When a vanadium dopant on a Si site neighboring an interstitial H atom in 4H-SiC (P63mc, hexagonal) (4H polytype, charge +1, spin 1/2, on the quasi-cubic site of Si, about C1 symmetry, nucleus: Si with 4 C at 1.85 to 1.95 Å and 1 V at 2.62 Å, 2.62 Å from the atom with the most spin) is calculated with HSE06 (remark: the isotropic part lacks core polarization), the isotropic ²⁹Si hyperfine coupling a is -33.0 MHz and the axial ²⁹Si hyperfine coupling b (A∥ = a + 2b) is -1.12 MHz.